YIr2Si2 (I4/mmm) by r²SCAN → free-carrier plasma energy without interband screening 4.47 eV, minimum principal-axis bare plasma energy ħω_p,min 3.85 eV, ħω of the lowest plasmon 18.20 eV, solar absorptance αs (opaque) 48 %, visible light transmittance of a 10 nm film 32 %, spectral width of the hyperbolic regime 0.00 eV
Ba2CdWO6 (C2/m) by HSE → calculated minimum direct band gap 4.78 eV, calculated band gap in the presence of spin-orbit coupling 4.50 eV, calculated SOC-corrected minimum direct gap 4.67 eV
Ru3B (Cmcm) by r²SCAN → heat of formation -0.12 eV atom⁻¹
FeP3 (P-1) by HSE → calculated minimum direct band gap 1.99 eV, calculated band gap in the presence of spin-orbit coupling 1.85 eV
Sr2Ni4Ga3Sn (P-4m2) by r²SCAN → dNN(Ni–Ga) 2.42 angstrom, dNN(Ni–Sn) 2.55 angstrom, dNN(Sr–Ni) 3.18 angstrom
Gd(SeO3)F (P-1), 155Gd Mössbauer spectrum by r²SCAN → δ(Gd) relative to the SmPd3 source 0.56 mm/s, nuclear quadrupole coupling constant of gadolinium 1.51 mm/s, Vzz(Gd) 3.44 ×10²¹ V/m², asymmetry parameter of the electric field gradient at Gd 0.87
Ta2CSeS (P3m1) by r2SCAN+rVV10 → real relative permittivity (n² − k²) at 633 nm 5.5, imaginary part of the dielectric function at 633 nm 4.9
C12H7CuF5N (P-1) by r2SCAN+rVV10 → dNN(H–C) 1.08 angstrom, dNN(C–F) 1.34 angstrom, dNN(N–C) 1.35 angstrom, closest C–C contact distance 1.38 angstrom, dNN(Cu–C) 1.86 angstrom
La2IrGe3 (Pmm2) by r²SCAN → heat of formation -0.89 eV atom⁻¹
CmPtP (P-6m2) by r²SCAN → heat of formation -1.39 eV atom⁻¹
Sr3CaCu (Pm-3m) by r²SCAN → plasma frequency ωp 3.41 eV, square root of the mean-square Fermi velocity 5.30 ×10⁵ m/s, ρ0λ product 23.1 ×10⁻¹⁶ Ω m², charge-current spin polarization Pj 0.0 %
La3MoO7 (P2_12_12_1) by r2SCAN+U → modulus of rigidity (G) 58.6 GPa, Young's modulus 151 GPa, Poisson's ratio σ 0.29, mass per unit volume 6.31 g/cm3, hydrostatic bulk modulus 111 GPa, Ranganathan–Ostoja-Starzewski anisotropy index 0.48
Ti3NiAl2N (Fd-3m) by r²SCAN → heat of formation -1.04 eV atom⁻¹
CsRb2RuCl6 (R-3m) by r2SCAN+rVV10 → dNN(Ru–Cl) 2.37 angstrom, dNN(Rb–Cl) 3.26 angstrom, dNN(Cs–Cl) 3.36 angstrom
C5H12CuIN2S (P-1) by r2SCAN+rVV10 → C45 0.7 GPa, C46 0.6 GPa, C56 -1.3 GPa
Hg2Cr2TaS6 (C2/m) by r2SCAN+rVV10 → heat of formation -0.77 eV atom⁻¹